{"compound": "AsSeCl", "space_group": "P2_1/m", "method": "optB88-vdW", "CBM effective mass [mₑ]": 0.30}
{"compound": "NaSrSCl", "space_group": "R3m", "method": "TASK", "CBM effective mass [mₑ]": 0.71}
{"compound": "CrAlF6", "space_group": "R-3", "method": "GGA-PBEsol", "CBM effective mass [mₑ]": 3.31}
{"compound": "Na2PtI6", "space_group": "R-3", "method": "HLE16", "CBM effective mass [mₑ]": 1.91}
{"compound": "Ba4Pb2BiAsSb2", "space_group": "Pm", "method": "r²SCAN", "CBM effective mass [mₑ]": 0.24}
{"compound": "Mg6CdZnS8", "space_group": "P4/mmm", "method": "TASK", "CBM effective mass [mₑ]": 0.22}
{"compound": "Ba4Si3GeO12", "space_group": "P1", "method": "r²SCAN", "CBM effective mass [mₑ]": 0.48}
{"compound": "KRhS2", "space_group": "P-3m1", "method": "vdW-DF-cx", "CBM effective mass [mₑ]": 0.44}
{"compound": "Cs2MgPbSeS3", "space_group": "Cm", "method": "r²SCAN", "remark": "doubtful", "CBM effective mass [mₑ]": 0.61}
{"compound": "PoAlGaTe4", "space_group": "I-4", "method": "r²SCAN", "remark": "doubtful", "CBM effective mass [mₑ]": 0.46}
{"compound": "CdMnS2", "space_group": "Pmm2", "method": "r2SCAN+rVV10", "remark": "not the ground state", "CBM effective mass [mₑ]": 0.15}
{"compound": "KLu2NbO6", "space_group": "R3", "method": "SOGGA", "remark": "doubtful", "CBM effective mass [mₑ]": 3.33}
{"compound": "KNaBa2Br6", "space_group": "R3", "method": "r²SCAN", "CBM effective mass [mₑ]": 0.39}
{"compound": "SrCaCl4", "space_group": "P4/nmm", "system": "2 + 2 superlattice", "method": "TASK", "CBM effective mass [mₑ]": 1.37}
{"compound": "Cs2MgSnTe4", "space_group": "I-42m", "method": "r²SCAN", "CBM effective mass [mₑ]": 0.53}
{"compound": "TlSnI3", "space_group": "R-3", "method": "MVS", "remark": "doubtful", "CBM effective mass [mₑ]": 0.61}